{"compound": "NpFr2Cl6", "space_group": "#164", "method": "r2SCAN+rVV10 shifted to the HSE06 gap", "long-wavelength refractive index": 1.74, "ion-clamped dielectric constant": 3.04, "589 nm refractive index": 1.77, "optical birefringence (λ → ∞)": 0.018, "birefringence (λ = 589 nm)": 0.019, "V-number": 40}
{"compound": "CrLiFr2Cl6", "space_group": "#164", "method": "r2SCAN+U+rVV10 shifted to the HSE06 gap", "long-wavelength refractive index": 1.78, "ion-clamped dielectric constant": 3.17, "589 nm refractive index": 1.81, "optical birefringence (λ → ∞)": 0.007, "birefringence (λ = 589 nm)": 0.008, "V-number": 33}
{"compound": "CoZnPbF6", "space_group": "#163", "method": "r2SCAN+U shifted to the HSE06 gap", "long-wavelength refractive index": 1.61, "ion-clamped dielectric constant": 2.60, "589 nm refractive index": 1.63, "optical birefringence (λ → ∞)": 0.001, "birefringence (λ = 589 nm)": 0.000, "V-number": 45}
{"compound": "KRbSb2O4", "space_group": "#5", "method": "r2SCAN shifted to the HSE06 gap", "long-wavelength refractive index": 1.89, "ion-clamped dielectric constant": 3.57, "589 nm refractive index": 1.95, "optical birefringence (λ → ∞)": 0.165, "birefringence (λ = 589 nm)": 0.186, "V-number": 20}
{"compound": "Sn2Bi2S5", "space_group": "#164", "method": "r2SCAN+rVV10 shifted to the HSE06 gap", "long-wavelength refractive index": 4.22, "ion-clamped dielectric constant": 17.8, "589 nm refractive index": 4.62, "optical birefringence (λ → ∞)": 0.194, "birefringence (λ = 589 nm)": 0.520, "photon energy hν at the 1 per micron onset of direct absorption [eV]": 0.87}
{"compound": "FeMnTaSi", "space_group": "#216", "method": "r2SCAN shifted to the HSE06 gap", "long-wavelength refractive index": 4.42, "ion-clamped dielectric constant": 19.5, "589 nm refractive index": 5.48, "photon energy hν at the 1 per micron onset of direct absorption [eV]": 2.02, "calculated absorption edge offset above E_g [eV]": 0.74, "photon energy hν at the 10 per micron onset of direct absorption [eV]": 2.29}
{"compound": "In2MnCaCl6", "space_group": "#148", "method": "r2SCAN+U+rVV10 shifted to the HSE06 gap", "long-wavelength refractive index": 1.95, "ion-clamped dielectric constant": 3.82, "589 nm refractive index": 2.02, "optical birefringence (λ → ∞)": 0.013, "birefringence (λ = 589 nm)": 0.010, "V-number": 21}
{"compound": "C7H6N4O4", "space_group": "P-1", "method": "r2SCAN+rVV10 shifted to the HSE06 gap", "long-wavelength refractive index": 2.19, "ion-clamped dielectric constant": 4.79, "589 nm refractive index": 3.26, "optical birefringence (λ → ∞)": 1.240, "birefringence (λ = 589 nm)": 3.170, "photon energy hν at the 1 per micron onset of direct absorption [eV]": 2.10}